Computed values

Sc₄CSb₂ (space group I4/mmm) was studied in PBEsol, where its bulk modulus K equals 86 GPa.
Within r2SCAN, Zr₃CBi (space group Cmcm) is found to have a bulk modulus K of 125 GPa.
LuMgCrS₄ (space group Imma) was studied in r2SCAN, where its bulk modulus K equals 75 GPa.
Within PBEsol, Hf₃SnN (space group Cmcm) is found to have a bulk modulus K of 154 GPa.
MgCrV(PO₄)₂(OH)₂ (space group P1̄) was studied in r2SCAN+U, where its bulk modulus K equals 114 GPa.
Within r2SCAN, HoPtGe₂ (space group Immm) is found to have a bulk modulus K of 126 GPa.
Ba₂CoSi₂O₇ (space group P4̄2₁m) was studied in r2SCAN+U, where its bulk modulus K equals 93 GPa.
Within r2SCAN, Sc3C (space group C2/m) is found to have a bulk modulus K of 74 GPa.
Within r2SCAN, GdNiC₂ (space group Amm2) is found to have a bulk modulus K of 161 GPa.
Within r2SCAN+rVV10, LiMgVO4 (space group Cmcm) is found to have a bulk modulus K of 108 GPa.
Within r2SCAN+rVV10, Ba₃Si₂As₄ (space group C2/c) is found to have a bulk modulus K of 43 GPa.
Within r2SCAN+rVV10, Al₂Sn₄O₁₁ (space group P1̄) is found to have a bulk modulus K of 157 GPa.